Task: estimate the PBE+D3(BJ) result for AlCl3 (C2/m) (at 2 GPa).
Answer: largest Al–ligand distance in the first coordination shell 2.315 Å and relative volume change -7.796 %

Q: What does DFT (PBEsol) give for Ga2AlAs3 (Imm2, No. 44) (biaxial ε∥ = +1.5%, (001) plane)?
A: The largest Al–ligand distance in the first coordination shell is 2.473 Å and the εzz (z normal to the (001) plane) is -1.469 %.